First-principles data

## YbNi5 (space group P6/mmm)
r²SCAN results
plasma frequency: 4.11 eV
rms Fermi velocity ⟨v_F²⟩^(1/2): 2.24 ×10⁵ m/s
product of resistivity and mean free path: 9.70 ×10⁻¹⁶ Ω m²
minimum plasma frequency: 3.93 eV
maximum Drude plasma frequency: 4.46 eV
product of bulk resistivity and mean free path (ρ_0λ) along the optimal axis: 8.31 ×10⁻¹⁶ Ω m²

## orthorhombic CrPd5Cu2 (space group Pbam)
r²SCAN results
plasma frequency: 4.34 eV
rms Fermi velocity ⟨v_F²⟩^(1/2): 4.52 ×10⁵ m/s
product of resistivity and mean free path: 13.9 ×10⁻¹⁶ Ω m²
minimum plasma frequency: 3.80 eV
maximum Drude plasma frequency: 4.96 eV
product of bulk resistivity and mean free path (ρ_0λ) along the optimal axis: 11.6 ×10⁻¹⁶ Ω m²

## A15 Nb3Os (space group Pm-3n)
r²SCAN results
plasma frequency: 4.84 eV
rms Fermi velocity ⟨v_F²⟩^(1/2): 4.74 ×10⁵ m/s
product of resistivity and mean free path: 10.7 ×10⁻¹⁶ Ω m²

## orthorhombic Ca3Pd4Bi8 (space group Pbam)
r²SCAN+rVV10 results
plasma frequency: 3.30 eV
rms Fermi velocity ⟨v_F²⟩^(1/2): 5.45 ×10⁵ m/s
product of resistivity and mean free path: 26.4 ×10⁻¹⁶ Ω m²
minimum plasma frequency: 2.46 eV
maximum Drude plasma frequency: 4.24 eV
product of bulk resistivity and mean free path (ρ_0λ) along the optimal axis: 17.6 ×10⁻¹⁶ Ω m²

## monoclinic AgSeO3 (space group P21/m)
r²SCAN+rVV10 results
plasma frequency: 3.06 eV
rms Fermi velocity ⟨v_F²⟩^(1/2): 3.83 ×10⁵ m/s
product of resistivity and mean free path: 24.1 ×10⁻¹⁶ Ω m²
minimum plasma frequency: 0.38 eV
maximum Drude plasma frequency: 5.20 eV
product of bulk resistivity and mean free path (ρ_0λ) along the optimal axis: 8.47 ×10⁻¹⁶ Ω m²

## VW2Cr (space group P4/mmm)
r²SCAN results
plasma frequency: 6.34 eV
rms Fermi velocity ⟨v_F²⟩^(1/2): 6.83 ×10⁵ m/s
product of resistivity and mean free path: 9.22 ×10⁻¹⁶ Ω m²
minimum plasma frequency: 6.33 eV
maximum Drude plasma frequency: 6.34 eV
product of bulk resistivity and mean free path (ρ_0λ) along the optimal axis: 9.19 ×10⁻¹⁶ Ω m²

## orthorhombic V6WRh (space group Cmmm)
r²SCAN results
plasma frequency: 5.13 eV
rms Fermi velocity ⟨v_F²⟩^(1/2): 4.20 ×10⁵ m/s
product of resistivity and mean free path: 8.63 ×10⁻¹⁶ Ω m²
minimum plasma frequency: 4.94 eV
maximum Drude plasma frequency: 5.46 eV
product of bulk resistivity and mean free path (ρ_0λ) along the optimal axis: 8.19 ×10⁻¹⁶ Ω m²

## cubic Sc4GeAs3 (space group Pm-3m)
r²SCAN results
plasma frequency: 3.57 eV
rms Fermi velocity ⟨v_F²⟩^(1/2): 6.35 ×10⁵ m/s
product of resistivity and mean free path: 25.1 ×10⁻¹⁶ Ω m²

## orthorhombic Ta6MnFe5 (space group Immm)
r²SCAN results
plasma frequency: 4.00 eV
rms Fermi velocity ⟨v_F²⟩^(1/2): 3.64 ×10⁵ m/s
product of resistivity and mean free path: 12.5 ×10⁻¹⁶ Ω m²
minimum plasma frequency: 3.67 eV
maximum Drude plasma frequency: 4.36 eV
product of bulk resistivity and mean free path (ρ_0λ) along the optimal axis: 10.3 ×10⁻¹⁶ Ω m²

## tetragonal Au2HfGa (space group I4/mmm)
r²SCAN results
plasma frequency: 5.84 eV
rms Fermi velocity ⟨v_F²⟩^(1/2): 7.52 ×10⁵ m/s
product of resistivity and mean free path: 11.5 ×10⁻¹⁶ Ω m²
minimum plasma frequency: 5.31 eV
maximum Drude plasma frequency: 6.77 eV
product of bulk resistivity and mean free path (ρ_0λ) along the optimal axis: 8.27 ×10⁻¹⁶ Ω m²

## cubic NiCuAl2 (space group Fm-3m)
r²SCAN results
plasma frequency: 7.23 eV
rms Fermi velocity ⟨v_F²⟩^(1/2): 10.4 ×10⁵ m/s
product of resistivity and mean free path: 9.86 ×10⁻¹⁶ Ω m²

## tetragonal ThSbTe (space group P4/nmm)
r²SCAN+rVV10 results
plasma frequency: 4.20 eV
rms Fermi velocity ⟨v_F²⟩^(1/2): 7.02 ×10⁵ m/s
product of resistivity and mean free path: 22.0 ×10⁻¹⁶ Ω m²
minimum plasma frequency: 1.03 eV
maximum Drude plasma frequency: 5.09 eV
product of bulk resistivity and mean free path (ρ_0λ) along the optimal axis: 15.4 ×10⁻¹⁶ Ω m²

## LaMnFeP2 (space group I-4m2)
r²SCAN results
plasma frequency: 1.51 eV
rms Fermi velocity ⟨v_F²⟩^(1/2): 2.00 ×10⁵ m/s
product of resistivity and mean free path: 45.6 ×10⁻¹⁶ Ω m²
minimum plasma frequency: 1.31 eV
maximum Drude plasma frequency: 1.61 eV
product of bulk resistivity and mean free path (ρ_0λ) along the optimal axis: 42.3 ×10⁻¹⁶ Ω m²

## BaNi6Ga4 (space group P-6m2)
r²SCAN results
plasma frequency: 3.21 eV
rms Fermi velocity ⟨v_F²⟩^(1/2): 3.01 ×10⁵ m/s
product of resistivity and mean free path: 17.4 ×10⁻¹⁶ Ω m²
minimum plasma frequency: 3.19 eV
maximum Drude plasma frequency: 3.24 eV
product of bulk resistivity and mean free path (ρ_0λ) along the optimal axis: 15.8 ×10⁻¹⁶ Ω m²

## monoclinic Nb4V2Ge3C3 (space group C2/c)
r²SCAN results
plasma frequency: 3.40 eV
rms Fermi velocity ⟨v_F²⟩^(1/2): 3.62 ×10⁵ m/s
product of resistivity and mean free path: 17.7 ×10⁻¹⁶ Ω m²
minimum plasma frequency: 3.23 eV
maximum Drude plasma frequency: 3.57 eV
product of bulk resistivity and mean free path (ρ_0λ) along the optimal axis: 16.3 ×10⁻¹⁶ Ω m²

## monoclinic Rh4SnGe3 (space group Pm)
r²SCAN results
plasma frequency: 4.46 eV
rms Fermi velocity ⟨v_F²⟩^(1/2): 5.04 ×10⁵ m/s
product of resistivity and mean free path: 13.3 ×10⁻¹⁶ Ω m²
minimum plasma frequency: 2.53 eV
maximum Drude plasma frequency: 6.03 eV
product of bulk resistivity and mean free path (ρ_0λ) along the optimal axis: 7.82 ×10⁻¹⁶ Ω m²

## hexagonal Ba2Sr3As3 (space group P63/mcm)
r²SCAN+rVV10 results
plasma frequency: 0.73 eV
rms Fermi velocity ⟨v_F²⟩^(1/2): 2.61 ×10⁵ m/s
product of resistivity and mean free path: 261 ×10⁻¹⁶ Ω m²
minimum plasma frequency: 0.52 eV
maximum Drude plasma frequency: 1.03 eV
product of bulk resistivity and mean free path (ρ_0λ) along the optimal axis: 150 ×10⁻¹⁶ Ω m²

## orthorhombic Cu11P3 (space group Amm2)
r²SCAN results
plasma frequency: 3.78 eV
rms Fermi velocity ⟨v_F²⟩^(1/2): 6.43 ×10⁵ m/s
product of resistivity and mean free path: 23.3 ×10⁻¹⁶ Ω m²
minimum plasma frequency: 2.32 eV
maximum Drude plasma frequency: 4.99 eV
product of bulk resistivity and mean free path (ρ_0λ) along the optimal axis: 14.8 ×10⁻¹⁶ Ω m²

## V6CoSi (space group Pm-3)
r²SCAN results
plasma frequency: 2.55 eV
rms Fermi velocity ⟨v_F²⟩^(1/2): 1.54 ×10⁵ m/s
product of resistivity and mean free path: 13.3 ×10⁻¹⁶ Ω m²

## monoclinic Cs3LiU2Se6 (space group C2/m)
r²SCAN+rVV10 results
plasma frequency: 0.38 eV
rms Fermi velocity ⟨v_F²⟩^(1/2): 1.10 ×10⁵ m/s
product of resistivity and mean free path: 402 ×10⁻¹⁶ Ω m²
minimum plasma frequency: 0.06 eV
maximum Drude plasma frequency: 0.56 eV
product of bulk resistivity and mean free path (ρ_0λ) along the optimal axis: 194 ×10⁻¹⁶ Ω m²

## Sr2IrAgN (space group P4/mmm)
r²SCAN results
plasma frequency: 4.74 eV
rms Fermi velocity ⟨v_F²⟩^(1/2): 7.23 ×10⁵ m/s
product of resistivity and mean free path: 16.6 ×10⁻¹⁶ Ω m²
minimum plasma frequency: 3.24 eV
maximum Drude plasma frequency: 6.82 eV
product of bulk resistivity and mean free path (ρ_0λ) along the optimal axis: 8.88 ×10⁻¹⁶ Ω m²

## NaCl-type lanthanum antimonide
r²SCAN+rVV10 results
plasma frequency: 0.97 eV
rms Fermi velocity ⟨v_F²⟩^(1/2): 4.11 ×10⁵ m/s
product of resistivity and mean free path: 227 ×10⁻¹⁶ Ω m²

## rhombohedral Zr4Co3Rh (space group R-3m)
r²SCAN results
plasma frequency: 4.05 eV
rms Fermi velocity ⟨v_F²⟩^(1/2): 4.32 ×10⁵ m/s
product of resistivity and mean free path: 13.9 ×10⁻¹⁶ Ω m²
minimum plasma frequency: 4.02 eV
maximum Drude plasma frequency: 4.12 eV
product of bulk resistivity and mean free path (ρ_0λ) along the optimal axis: 13.3 ×10⁻¹⁶ Ω m²

## hexagonal Ca5Ir19Si12 (space group P-62m)
r²SCAN results
plasma frequency: 2.37 eV
rms Fermi velocity ⟨v_F²⟩^(1/2): 3.41 ×10⁵ m/s
product of resistivity and mean free path: 31.8 ×10⁻¹⁶ Ω m²
minimum plasma frequency: 1.87 eV
maximum Drude plasma frequency: 3.15 eV
product of bulk resistivity and mean free path (ρ_0λ) along the optimal axis: 18.7 ×10⁻¹⁶ Ω m²